Q: What does RPBE on r2SCAN+rVV10 geometries give for a zero-bias junction of FE Hf0.5Zr0.5O2(001) (Pca2_1) with Ti-terminated TiN(111) on both sides (8 cation planes thick, ordered alloy, rock-salt TiN strained to fit the film, abrupt single-domain model, polarization counted from cubic fluorite, polarized from bottom to top, with one added O atom between cation planes 6 and 7 from the bottom, one per 79 Å², neutral cell) (remark: not checked against measurements; the film became distorted at an interface)?
A: The uncorrected E_form of the added O (reference O2, 0 K) is -3.90 eV.